Computed values

Q: What does TASK give for an O vacancy with added H near the interface of orthorhombic Hf0.5Zr0.5O2(100) on amorphous SiO2 (in o-Hf<sub>0.5</sub>Zr<sub>0.5</sub>O<sub>2</sub>, 0.3 Å away from interface 1) (remark: one site in one model; a metastable level in HSE06; the same calculation in HSE06 missed its lab check)?
A: The defect charge transition energy (+1/0) above the valence band edge of orthorhombic Hf<sub>0.5</sub>Zr<sub>0.5</sub>O<sub>2</sub> is 4.59 eV.